Simulation summary

We ran HSE06 on r2SCAN geometries on an O atom (bonded to 3 In and 1 Ga at 2.17 to 2.30 Å) in amorphous indium-gallium oxide (3:1 In:Ga) (melt-quench model no. 7, without defects) (remark: such values missed their lab check; a learned potential made the glass) and found that its ¹⁷O quadrupole coupling C_Q (eQV_zz/h) is 4.31 MHz.

When an O atom (of a hydroxyl; neighbours Ga at 1.96 Å (which has 5 O), Ga at 2.28 Å (5 O), In at 2.28 Å (6 O); H at 0.990 Å; 0.99 Å from the defect) at interstitial H (charge +1; as a hydroxyl; nearest metals Ga at 2.4 Å, In at 2.6 Å, Ga at 2.7 Å, In at 2.7 Å and Ga at 2.8 Å) in amorphous In-Ga oxide (In:Ga = 2:1) is calculated with r2SCAN with half a core hole (remark: such values missed their lab check; a learned potential made the glass), the O K-edge NEXAFS onset shift referenced to the same atom without the defect is 1.94 eV and the O K-edge absorption centroid shift relative to the same atom without the defect is 1.12 eV.

When an In atom (bonded to 5 O; 3.95 Å from the defect) at an O vacancy (charge +2; the missing O was bonded to 3 In; nearest metals In at 2.3 Å, In at 2.4 Å, In at 2.4 Å, In at 3.2 Å and In at 3.5 Å) in amorphous In-Zn oxide (In:Zn = 5:1) is calculated with LAK on r2SCAN geometries (remark: such values missed their lab check, which had only other elements; a learned potential made the glass), the ¹¹⁵In quadrupole coupling C_Q (eQV_zz/h) is -247 MHz.

When the Mg(Al)–Mg(Al) center in 2H-aluminum nitride (charge +1, spin 3/2, about C1 symmetry, nucleus: Al with 4 N at 1.87 to 1.90 Å, 3.75 Å from the atom with the most spin) is calculated with DD-PBE0 on HSE06 geometries (remark: the isotropic part lacks core polarization), the a_iso(²⁷Al) is -9.69 MHz and the b(²⁷Al) = (A_∥ − A_iso)/2 is 0.42 MHz.

When Ca on Al's site next to La on Al's site in alpha-Al2O3 [R-3c] (in its lowest form at each charge) is calculated with DD-r2SCAN (remark: the supercell may bias an open shell's anisotropy; not checked against measurements), the strain derivative of the formation energy in charge state 0 under tensile biaxial strain in the (001) plane is -1002 meV/%, the minimum ∂E_form/∂ε over orientations, uniaxial tension along [100] with lateral relaxation, charge state 0 is -410 meV/% and the highest slope of formation energy vs. tensile strain among defect orientations, uniaxial stress along [100], charge 0 is -320 meV/%.

When the exchange reaction NbI5(g) + Al(C2H5)3(g) → Nb(C2H5)I4(g) + Al(C2H5)2I(g) is calculated with ωB97X-D3(BJ), the Nb–I interatomic distance for the bond that reacts in the first reactant is 2.60 Å, the MBO of the reacting Nb–I bond in reactant 1 is 1.27, the atomic charge of Nb in the first reactant from Hirshfeld population analysis is 0.46 e, the separation between the Al and C atoms of the second reactant's reacting bond is 1.96 Å, the Al-C Mayer BO (reacting bond, reactant 2) is 1.03 and the q_Hirshfeld(Al) in reactant 2 is 0.57 e.

When the As(N)–V(Ga) center in hexagonal gallium nitride (q = -3) is calculated with r2SCAN meta-GGA (remark: such values missed their lab check), the initial-state N 1s core-level binding-energy shift relative to the perfect crystal, averaged over 2 atoms 2.5 Å from the defect center is -2.52 eV and the initial-state shift in N 1s core-electron binding energy (ΔCEBE) from its perfect-crystal value, for a single atom 2.6 Å from the defect center is -2.51 eV.

We ran r2SCAN-D4 on a saddle from the learned potential OrbMol-v2 on the insertion reaction CrO2Cl2 + SiCl2 → CrO2(SiCl3)Cl in the gas phase (remark: not checked against measurements; DFT didn't confirm this saddle) and found that its relative electronic energy ΔE of the singlet TS (separated reactants as zero) is -17.8 kJ/mol.

When Cu at the coincidence interface of Ir(111) with N-terminated WC-type TaN(0001) (one solute atom per 1.02 nm², matched at 16:13 surface cells, rotated by 13.9°, TaN strained by 2.7% and 2.7%) is calculated with r2SCAN meta-GGA (remark: this method missed its lab check; an idealized interface, with no sites tried inside the TaN; the fracture surfaces are metastable), the Rice-Wang embrittlement energy per solute atom, signed negative for embrittlers and positive for cohesion enhancers, solute ending up on the Ir fracture surface is -1.13 eV and the ΔW_sep (solute on the Ir fracture surface) is -0.18 J m⁻².

We ran CCSD(T)//ωB97X-D3(BJ) on the gas-phase dissociative ionization e⁻ + SiF2(OSiMe3) → SiF(OSiMe3)⁺ + F + 2 e⁻ (remark: not checked against measurements) and found that its reaction threshold energy from thermochemistry at 0 K is 13.69 eV.

When a Ga atom (bonded to 4 O; 3.16 Å from the defect) at an O vacancy (charge 0; the missing O was bonded to 2 In, 1 Ga and 1 Zn; nearest metals Ga at 1.4 Å, In at 2.0 Å, In at 2.2 Å, Zn at 2.6 Å and Ga at 3.2 Å) in amorphous In-Ga-Zn oxide (In:Ga:Zn = 3:1:1) is calculated with r2SCAN meta-GGA (remark: not checked against measurements; a learned potential made the glass; it may ionize in a larger cell; with the core hole its sign may differ), the ΔE_B(Ga 1s, initial state) with respect to the pristine-film Ga average is 0.14 eV and the defect-induced initial-state shift in the Ga 1s binding energy of the same atom is -0.05 eV.

When a lattice Sb atom given an initial recoil energy in gallium antimonide [F-43m] (PKA bonded to 4 Ga, 144-atom supercell, T = 0 K, recoil about 3° off [-1-1-1] and 3° from the direction to a bonded neighbor, impact parameter 0.1 Å with the Ga atom 2.6 Å ahead, single trajectory at a PKA energy of 8.29 eV) is calculated with PBEsol on r2SCAN geometries (remark: not checked against measurements), the maximum potential energy along the trajectory relative to the perfect crystal is 5.54 eV.

We ran r2SCAN+rVV10 on initially unpassivated silver (111) surface with fluorine adsorbed to an areal density of 1.2 atoms/nm² (surface area of 0.86 nm² per cell) (remark: this method missed its lab check on level shifts) and found that its WF is 4.85 eV and its shift in work function (ΔΦ) caused by the surface modification is 0.34 eV.

We ran DFT-LDA on tetragonal P42/nmc ZrO2 with La substituting 6.25% of the cation sites and Cl substituting 3.12% of the anion sites (σ = 0, single SQS configuration, Zr30La2O62Cl2) (remark: not checked against measurements; the tetragonal cell is distorted, and is tetragonal only on average) and found that its average high-frequency dielectric constant ε_∞ is 5.51.

When the S(N)–V(N) center in boron nitride [F-43m] (charge +1, spin 1/2, about Cs symmetry, nucleus: B with 3 N at 1.50 to 1.55 Å, with the most spin, mean of 2 alike) is calculated with HSE06 hybrid DFT (remark: a lower, rearranged state exists; in a test radical the isotropic part was over 25% off the all-electron value), the isotropic ¹¹B hyperfine coupling constant is 98.1 MHz and the b(¹¹B) (A∥ = a + 2b) is 16.9 MHz.

When the gas-phase ligand exchange MoCp2Cl2 + AlH3 → MoHCpCl2 + AlH2Cp is calculated with r2SCAN-D4//ωB97X-D3(BJ) (remark: not checked against measurements), the 298 K reaction enthalpy is 15.9 kJ/mol.